hybrid DFT (HSE06) gives the Y-Ti-Pd-Cu compound YTiPdCu [F-43m, no. 216] a calculated VBM–CBM gap of 0.00 eV.
HSEsol gives Cs<sub>2</sub>KAuF<sub>6</sub> (cesium potassium gold fluoride) [Fm-3m, no. 225] (on the lattice of Cs2KCuF6) (remark: doubtful: a missing or small moment may come from starting with too little spin, or none) a calculated VBM–CBM gap of 0.00 eV.